{"compound": "FeCo2Ni", "space_group": "I-4m2", "system": "neutral Co vacancy (site 1 of 2), 32-atom supercell", "method": "DFT (PBEsol)", "average outward displacement of the defect's nearest neighbors [Å]": -0.020, "largest atomic shift in the host crystal [Å]": 0.048}
{"compound": "Li2NbVF6", "space_group": "R3", "method": "r2SCAN meta-GGA", "remark": "doubtful", "harmonic mean of the directional hole effective masses [m₀]": 2.977}
{"compound": "MgZn2O3", "space_group": "R3", "system": "substitutional Cu impurity at the Zn site (site 2 of 2), sublattice concentration 1/8", "method": "MS2", "theoretical E_gap (HOMO-LUMO) [eV]": 0.653}
{"compound": "Ca2Ge2Se3Te3", "space_group": "Cm", "system": "(010) surface, 7.2 Å film", "method": "PW91", "electron affinity (EA) [eV]": 4.3}
{"compound": "Al4P3N", "space_group": "P-43m", "method": "DFT (PBE)", "bulk modulus [GPa]": 97}
{"compound": "MoW2S3Se3", "system": "nanosheet", "method": "r2SCAN meta-GGA", "remark": "doubtful", "electron affinity (EA) [eV]": 4.2}
{"compound": "YAl3O6", "space_group": "C2/m", "method": "DFT-LDA", "theoretical widest band gap in the vicinity of the Fermi level [eV]": 4.263, "theoretical E_gap (HOMO-LUMO) [eV]": 4.263}
{"compound": "Zr4TeS3Se4", "system": "nanosheet", "method": "HSE06 hybrid DFT", "remark": "doubtful", "electron affinity (EA) [eV]": 5.0}
{"compound": "ScInSiGeO7", "space_group": "P1", "method": "DFT-LDA", "conduction-band effective mass [m₀]": 0.43}
{"compound": "Ru2PtNi(110) slab", "space_group": "P4mm", "system": "5.7-Å-thick slab", "method": "r2SCAN meta-GGA", "theoretical band gap E_g [eV]": 0.0}
{"compound": "WMo2", "space_group": "P-3m1", "system": "substitutional Cr impurity at the W site, Cr doping level: 16.7%", "method": "r2SCAN meta-GGA", "DOS within ~0.4 eV of E_F [states/eV per atom]": 0.547}
{"compound": "InAl2NP2(11-20) slab", "space_group": "P3m1", "system": "5.6-Å-thick slab", "method": "DFT-LDA", "remark": "doubtful: it includes the strain energy of another functional's geometry", "γ_surf [J m-2]": 0.7}
{"compound": "In4Se3S", "space_group": "Pm", "system": "sheet, 1 layer", "method": "r2SCAN+rVV10", "remark": "doubtful", "IP [eV]": 6.3}
{"compound": "LaAc3", "space_group": "Pm-3m", "method": "r2SCAN meta-GGA", "cell volume per atom [Å³/atom]": 44}
{"compound": "BiSb5Se3Te6", "space_group": "Cm", "system": "nanosheet, thickness of 2 layers", "method": "PBE+D3(BJ)", "mean nearest-neighbor separation [Å]": 2.984, "distance between the outermost atomic planes [Å]": 17.05, "average layer-to-layer distance [Å]": 9.900}
{"compound": "SrCaAu4O8", "space_group": "I-4", "method": "PBE0", "theoretical widest band gap in the vicinity of the Fermi level [eV]": 4.059, "theoretical E_gap (HOMO-LUMO) [eV]": 4.059}
{"compound": "RuGeO4(010) slab", "space_group": "Cmmm", "system": "12.7-Å-thick slab", "method": "DFT (PBE)", "E_vac − E_F [eV]": 6.3}
{"compound": "HfSSe", "space_group": "P3m1", "system": "substitutional P impurity at the Se site, sublattice concentration 1/9", "method": "PBE+D3(BJ)", "remark": "doubtful", "net spin magnetisation per cell [μ_B]": 0.186, "largest local magnetic moment (spin contribution) [μ_B]": 0.016}
{"compound": "L11 NiCu(10-10) slab", "system": "5.6-Å-thick slab", "method": "SevenNet-0 (machine-learned potential)", "γ_surf [J m-2]": 1.6}
{"compound": "Ga3PAs2", "space_group": "Imm2", "method": "PET-OMat-S (machine-learned potential)", "cell volume per atom [Å³/atom]": 23}
{"compound": "HfN (hafnium nitride)", "space_group": "P63/mmc", "system": "at a (0001) biaxial strain of -3%", "method": "DFT (PBE)", "lattice constant a [Å]": 3.056, "lattice parameter c [Å]": 5.524}
{"compound": "ReFe3", "space_group": "P63/mmc", "method": "DFT (PBEsol)", "ΔE_f [eV atom⁻¹]": -0.1}
{"compound": "rock-salt niobium carbide", "system": "substitutional Sn impurity at the Nb site, Sn doping level: 25%", "method": "rSCAN", "DOS within ~0.4 eV of E_F [states/eV per atom]": 0.414}
{"compound": "In2AlAs3", "space_group": "I-4m2", "system": "(100) surface, 8.5 Å film", "method": "PET-MAD-S 1.6 (machine-learned potential)", "γ_surf [J m-2]": 0.6}
{"compound": "CoCu2Ti(110) slab", "space_group": "P4mm", "system": "8.6-Å-thick slab", "method": "DFT (PBEsol)", "mean nearest-neighbor separation [Å]": 2.368, "slab thickness between the outermost nuclei [Å]": 6.752, "minimum atomic pair distance r_min [Å]": 2.262}
{"compound": "D022 vanadium trialuminide(100) slab", "system": "9.4-Å-thick slab", "method": "DFT (PBEsol)", "theoretical band gap E_g [eV]": 0.0}
{"compound": "Cu2WS2Se2", "space_group": "Fmm2", "method": "PET-MAD-S 1.6+D3(BJ) (machine-learned potential)", "lowest ω_opt(Γ) (< 0 if imaginary) [1/cm]": 76.38}
{"compound": "ordered Sc2Se0.5Te2.5", "space_group": "Cm", "method": "HSEsol", "theoretical band gap E_g [eV]": 1.0}
{"compound": "WMoSTe3", "space_group": "P-3m1", "method": "B3LYP", "theoretical widest band gap in the vicinity of the Fermi level [eV]": 0.850, "theoretical E_gap (HOMO-LUMO) [eV]": 0.850}
{"compound": "HfSe2", "space_group": "P-3m1", "system": "under -1.5% of biaxial strain in the (0001) plane", "method": "PBE+D3(BJ)", "lattice constant a [Å]": 3.660, "lattice parameter c [Å]": 6.113, "experiment": "unstrained HfSe2 (P-3m1): a = 3.747 Å"}
{"compound": "WAl5", "space_group": "P6322", "system": "neutral Al vacancy (site 1 of 3), 48-atom supercell", "method": "r2SCAN meta-GGA", "average outward displacement of the defect's nearest neighbors [Å]": -0.043, "largest atomic shift in the host crystal [Å]": 0.097}
{"compound": "ScGaAlInO6", "space_group": "R3", "system": "substitutional Hg impurity at the Al site, sublattice concentration 1/4", "method": "DFT-LDA", "theoretical widest band gap in the vicinity of the Fermi level [eV]": 2.275, "theoretical E_gap (HOMO-LUMO) [eV]": 0.000}